First-principles data

Compound, Space group, Functional, Remark, Highest Γ-point phonon frequency [cm-1]
Cd2HgS2Te, P3m1, Stillinger-Weber (force field), without LO-TO splitting, 364
Ca₂F₃Cl, "R3m, rhombohedral", GGA-PBE, without LO-TO splitting, 358
chromium manganese boride CrMnB₈, "C2/m, monoclinic", MACE-MPA-0 (machine-learned potential), without LO-TO splitting, 859
ordered GaP₀.₅As₀.₂₅Sb₀.₂₅, "R3m, rhombohedral", MACE-MPA-0 (machine-learned potential), without LO-TO splitting, 353
AuCuSn₂ intermetallic, "P-6m2, hexagonal", MACE-MPA-0 (machine-learned potential), without LO-TO splitting, 203
platinum palladium silicide PtPdSi₂, "Pmn2₁, orthorhombic", PET-OMat-S (machine-learned potential), without LO-TO splitting, 396
VW₃Ge₂Si₆, "C2/m, monoclinic", GGA-PBEsol, without LO-TO splitting, 411
GeSb2Se4, R-3m, PET-OMAD-S (machine-learned potential), doubtful: it relaxed to a cell whose proportions differ from the given one's by over 8%; without LO-TO splitting, 223
Cd3ZnSe2Te2, Cm, PET-OMat-S (machine-learned potential), without LO-TO splitting, 189
W₃Ge₂Si₄, "C2/m, monoclinic", GGA-PBEsol, without LO-TO splitting, 419
In₃AuSn intermetallic, "Cm, monoclinic", MACE-MPA-0 (machine-learned potential), without LO-TO splitting, 114
sodium bismuth fluoride NaBiF₄, "R-3m, rhombohedral", SevenNet-0 (machine-learned potential), without LO-TO splitting, 406
MgAg₂ intermetallic, "Immm, orthorhombic", EAM (force field), doubtful: it relaxed to a cell whose proportions differ from the given one's by over 8%; without LO-TO splitting, 264
titanium tantalum silicide TiTa₂Si₆, "C222, orthorhombic", MACE-MPA-0 (machine-learned potential), without LO-TO splitting, 409
HfCoNiSi2, I-4m2, PET-OMat-S (machine-learned potential), without LO-TO splitting, 508
Zr₃CN, "R-3, rhombohedral", PET-OMat-S (machine-learned potential), without LO-TO splitting, 544
LaYSi, I4/mmm, GGA-PBEsol, without LO-TO splitting, 257
HfNiSi, F-43m, GGA-PBEsol, without LO-TO splitting, 310
AgCuIn₄ intermetallic, "I422, tetragonal", MACE-MPA-0 (machine-learned potential), without LO-TO splitting, 160
InSbSeTe₂, "R3m, rhombohedral", PET-OMAD-S+D3(BJ) (machine-learned potential), without LO-TO splitting, 177
CrNi₃ intermetallic, "P-6m2, hexagonal", GGA-PBEsol, without LO-TO splitting, 326
IrPtGeSi, Pmn21, MACE-MPA-0 (machine-learned potential), without LO-TO splitting, 369
Bh-ordered CoPt, -, MEAM (force field), without LO-TO splitting, 213
Pb₄SnS₃Te₂, "I4mm, tetragonal", PET-OMAD-S (machine-learned potential), without LO-TO splitting, 203
Fe2CoNi, Pmmm, EAM (force field), without LO-TO splitting, 297
ordered In₀.₅Ga₀.₅Se, "R3m, rhombohedral", DFT-LDA, without LO-TO splitting, 274
B₄N₃P, "Cm, monoclinic", GGA-PBE, without LO-TO splitting, 1044
Ti2N2O, Cmc21, MACE-MPA-0 (machine-learned potential), without LO-TO splitting, 743
FeCoNi intermetallic, "Imm2, orthorhombic", EAM (force field), without LO-TO splitting, 265
ordered In₀.₂Ga₀.₄Al₀.₄As, "R3m, rhombohedral", GGA-PBEsol, without LO-TO splitting, 369
tantalum vanadium carbide Ta₂VC₃, "I4/mmm, tetragonal", GGA-PBEsol, without LO-TO splitting, 769
titanium tin selenide TiSnSe₄, "Imma, orthorhombic", GGA-PBE, without LO-TO splitting, 275